First-principles data

compound & space group & method & NN Cr–F separation [Å] & NN Lu–F separation [Å] \\
\hline
LuCrF6 & Fm-3m & r2SCAN+U & 1.91 & 2.13 \\